First-principles data

formula  symmetry  case  theory  electron effective mass [m_0]
Mg2SnS4  P-3m1  -  r²SCAN  0.29
RbCl$_{2}$  I4/mmm  -1.5% biaxial strain in the (110) plane  AM05  1.43
COS  R3m  at 3 GPa  rVV10  1.29
C$_{5}$H$_{9}$Br$_{4}$Hg$_{2}$NO$_{2}$  P1  on the lattice of C5H9Cl4Hg2NO2  r²SCAN+D3(BJ)  0.83